{"compound": "entrance-channel complex of the gas-phase GaF3 + N2H4 → Ga(NH2NH)F2 + HF protolysis", "system": "multiplicity = 1", "method": "PW6B95-D3(BJ)//ωB97X-D3(BJ)", "remark": "not checked against measurements", "enthalpy at 298 K relative to the separated reactants [kJ/mol]": -156.3}
{"compound": "H-covered 4H-SiC(11-20)", "system": "reaction H* + H* → H2(g) (recombinative desorption) at two bonded surface atoms (Si-H and C-H), 1.07 nm² cell", "method": "transition-state theory on ωB97M-V//r²SCAN+rVV10", "remark": "r2SCAN+rVV10 missed its lab check on barriers", "log10 of the rate constant of crossing the barrier in s⁻¹ (1100 °C)": 0.5, "log10 of the rate constant of crossing the barrier in s⁻¹ (1350 °C)": 2.5, "log10 of the rate constant of crossing the barrier in s⁻¹ (1600 °C)": 4.0}